Crystal & Space group & System & Theory & Remark & Migration barrier for 3D diffusion without ZPE correction [eV] & ZPE-corrected 3D migration barrier (ZPE from r2SCAN) [eV] \\
\hline
Ni2Al3 & P-3m1 & interstitial phosphorus diffusion, host Al pushed off its site and replaced by P in the relaxed initial state & RPBE on rescaled r²SCAN geometries & not checked against measurements & 2.42 & 2.40 \\